Simulation summary

r2SCAN+rVV10 predicts that Zr3Ti3C2N4 (space group No. 25) has a density of states within about 0.4 eV of the Fermi level of 0.328 states/eV per atom.

optB88-vdW gives TaPd2 (space group No. 139) a lowest optical phonon at the zone centre (negative if imaginary) of 120.5 cm⁻¹.

PET-OMat-S (machine-learned potential) gives IrRhPt4Al8 (space group P2/m) a transverse speed of sound in a polycrystal of 2.938 km/s and an elastic Debye temperature of 391.2 K.

DFT-PBEsol predicts that substitutional Ge (Ge_Ti) (14-fold site) in titanium (space group No. 191) (substituted fraction x = 1/36) has a substitution energy of -1.28 eV.